Simulation summary

Task: estimate the r2SCAN+rVV10 with HSE06 band edges result for Ag vacancy in AgCuCdSiTe4 (space group I-4).
Answer: (−/0) CTL above the VBM 0.04 eV and (−/0) CTL below the CBM 1.13 eV

Q: What does DD-RSH-CAM give for a substitutional niobium impurity at the titanium site in Sr6TiO8 (space group No. 225) (remark: further charges may be stable)?
A: The (0/+) CTL above the VBM is 5.06 eV and the (0/+) CTL below the CBM is 1.18 eV.

Task: estimate the HSE06 result for Mg on Al's site in Sr3Al2P4 (space group C2/c) (remark: further charges may be stable).
Answer: (−/+) CTL above the VBM 0.10 eV and (−/+) CTL below the CBM 1.88 eV

Q: What does r2SCAN+rVV10 with HSE06 band edges give for a substitutional lithium impurity at the zinc site in ordered ZnTe0.5Se0.5 (space group No. 156) (at (0, 0, 0), Wyckoff 1a)?
A: The (−/0) CTL above the VBM is 0.08 eV and the (−/0) CTL below the CBM is 1.42 eV.